When thermal ALD of Ir on Ir(211) from Ir(MeCp)(chd), then O3, then H2 (doses: 10 Pa for 2 s then 100 Pa for 10 s then 100 Pa for 10 s, with 5 s purges, chd: 1,3-cyclohexadiene) is calculated with a mean-field microkinetic model on optB88-vdW//rev-vdW-DF2 (worse than guessing on published processes) (remark: this model missed its lab check; every site acts as a step edge in the model; the precursor already loosens a ligand as it lands; the model has no sink for the precursor's carbon, so any that stays limits growth; unlimited, CVD-like growth from an endless supply of gas, with solid C favoured; not yet steady), the net Ir growth per cycle (100 °C) is 0.68 atoms/nm² and the net Ir growth per cycle (300 °C) is 74 atoms/nm².

We ran rev-vdW-DF2 on the reaction chd* → cyclo[CH2CHCHCHCHCH]* + H* on Ru(0001) precovered with 5.9 CH3 per nm² (1.02 nm² cell, chd: 1,3-cyclohexadiene) and found that its C-H distance in the transition state (breaking bond) is 1.50 Å, its magnitude of the transition state's imaginary frequency (rigid slab) is 885 cm-1, its net Bader charge on the adsorbate in the transition state is -0.42 e and its zero-point correction to the forward barrier is -0.13 eV.

We ran optB88-vdW//rev-vdW-DF2 on an adlayer of MeCp on Si-terminated HfSi(210) (axes b < c < a) (surface cell area 2.14 nm²) (remark: not checked against measurements) and found that its mean formation energy per adsorbate (3.3 per nm², against CH4(g) and H2(g)) is 5.23 eV.

When the reaction Co(PF3)4* → Co(PF3)3* + PF3* on Co(0001) is calculated with harmonic transition-state theory on rev-vdW-DF2 (remark: this method missed its lab check on barriers; a bond is so stretched that an adsorbate may be little more than its pieces; a ligand is bound by another atom than usual), the log10 of the backward rate constant in s⁻¹ (300 °C, per site at unit coverages) is -8.7.

We ran DFT (PBEsol) on the band of the Ge-H stretch of GeH bonded to three Si (one mode per cell) at the reacting site before the step Cl* + H* → HCl(g) (at an adatom and the nearest rest atom (Si-Cl and Ge-H)) on otherwise clean Si(111)-2×2 with adatoms (1.5 nm² cell) and found that its mean length of the stretching bonds is 1.547 Å.

When an O atom (bonded to 3 In and 1 Zn; 3.70 Å from the defect) at an O vacancy (charge +2; the missing O was bonded to 3 In and 1 Zn; nearest metals Zn at 2.0 Å, In at 2.4 Å, In at 2.5 Å, In at 2.6 Å and In at 3.3 Å) in a-InZnO (In:Zn = 2:1) is calculated with DFT (r2SCAN) (remark: not checked against measurements; a learned potential made the glass; without the cell's charged background, about 0.2 eV higher per unit of positive charge; with the core hole its sign may differ), the initial-state O 1s binding-energy shift (relative to its element's mean in the defect-free film) is 0.30 eV and the initial-state O 1s binding-energy shift (relative to the same atom without the defect) is 0.17 eV.

When a neutral V_Co center in TiCo [Pm3̄m, no. 221] (Co chemical potential set to that of the pure element) is calculated with PBEsol on rescaled r2SCAN geometries (remark: not checked against measurements; run without spin, though r2SCAN and PBEsol would make the crystal ferromagnetic), the formation energy is 1.18 eV.

We ran DFT (r2SCAN) on an O atom (bonded to 1 Ga and 2 Zn at 1.79 to 1.93 Å) in a-GaZnO (Ga:Zn = 1:2) (quenched sample no. 6, free of defects) (remark: such values missed their lab check; a learned potential made the glass) and found that its quadrupole coupling C_Q of ¹⁷O is 4.62 MHz and its field-gradient asymmetry η is 0.56.

When a ferroelectric o-phase (Pca21) ZrO₂ (001) layer between two grounded Ti-terminated TiN (111) contacts (8 cation planes thick, rock-salt TiN strained to fit the film, abrupt single-domain model, polarization counted from cubic fluorite, with 1 O added for each outermost cation at its top interface, polarized away from the top interface) is calculated with TASK on r2SCAN+rVV10 geometries (remark: not checked against measurements), the out-of-plane electric field in the film (negative if it opposes the polarization) is -5.3 MV/cm.

We ran r2SCAN+rVV10 on the band of the O-H stretch of hydrogen-bonded OH bonded to Ge (the higher in wavenumber of 2 such; one mode per cell) at the reacting site before the step Ge-O-H* + HfCl4 → Ge-O-HfCl3* + HCl (earlier: GeCl4 binds at O-H and loses Cl as HCl, then H2O replaces the grafted group's Cl with OH, releasing HCl (three times)) on Q³ α-cristobalite SiO₂(101) surface (4.9 SiOH nm⁻²) (cell area 1.6 nm²) (remark: such values missed their lab check in r2SCAN+rVV10) and found that its harmonic wavenumber is 3511 cm-1 and its harmonic wavenumber with D in place of H is 2559 cm-1.

We ran hybrid DFT (HSE06) on monoclinic (P21/c) ZrO2 with Al on 12.5% of the cation sites and compensating vacancies on 3.12% of the O sites, with the dopants clustered on neighbouring sites (stress-free, Zr28Al4O62 cell) and found that its mean static permittivity (at fixed strain) is 19.5, its lowest principal static permittivity (at fixed strain) is 16.8, its middle principal static permittivity (at fixed strain) is 18.6 and its highest principal static permittivity (at fixed strain) is 23.1.

When an O atom (neighbours Ga at 1.97 Å (which has 4 O), Zn at 1.97 Å (4 O), Ga at 1.98 Å (4 O), Zn at 2.13 Å (4 O); 2.61 Å from the defect) at an O vacancy holding two H (charge 0; as two H on metals; the missing O was bonded to 2 Ga and 1 Zn; nearest metals Ga at 1.8 Å, Zn at 2.0 Å, Zn at 3.0 Å, Zn at 3.1 Å and Ga at 3.2 Å) in a-GaZnO (Ga:Zn = 1:1) is calculated with DFT (r2SCAN) (remark: such values missed their lab check; a learned potential made the glass; includes a lasting rearrangement of the glass), the quadrupole coupling C_Q of ¹⁷O is 5.41 MHz and the field-gradient asymmetry η is 0.85.

When CCHC(O)O adsorbed on Pt(111) is calculated with rev-vdW-DF2, the net Bader charge on the adsorbate is -0.58 e, the work function change on adsorption (one adsorbate per 1.29 nm²) is 0.51 eV and the highest harmonic wavenumber of the adsorbate is 3055 cm-1.

We ran DFT (PBEsol) on the band of the bend of SH bonded to Si and Zn (mixed with the rock of CH3 bonded to Si; the higher in wavenumber of 2 such; one mode per cell) at the reacting site after the step S-H* + SiMe3(NMe2) → S-SiMe3* + HNMe2 on zinc-blende ZnS(110), with one H2S for each top Zn, a third of them split into SH and H (1.2 nm² cell) (remark: not checked against measurements; the product may have lower forms) and found that its infrared intensity (per cell, field normal to the surface) is 0.9 km/mol.

When Er-doped polar orthorhombic ZrO₂ (Pca2₁) with Er on 6.25% of cation sites and charge-compensating vacancies on 1.56% of O sites ((111) film with εxx = εyy = 0% in the film plane, one Zr₃₀Er₂O₆₃ SQS supercell, homogeneous reversal via space group Pbcm, O atoms traversing the cation planes) is calculated with DFT (r2SCAN) (remark: not checked against measurements), the switching barrier is 146.3 meV per formula unit, the energy of the reversed state relative to the start, with the dopants left in place is 2.4 meV per formula unit and the spontaneous polarization (half the charge switched along c) is 67.7 μC/cm².

We ran DFT (PBEsol) on Hf₀.₂₅Zr₀.₇₅O₂:Ti (Pca2₁, Ti on 6.25% of cation sites) (zero stress, one Zr₂₃Hf₇Ti₂O₆₄ SQS supercell, coherent switching, oxygen moving across the cation planes, Pbcm pathway) (remark: not checked against measurements) and found that its switching barrier is 129.4 meV per formula unit, its energy of the reversed state relative to the start, with the dopants left in place is 0.3 meV per formula unit and its spontaneous polarization (half the charge switched along c) is 67.9 μC/cm².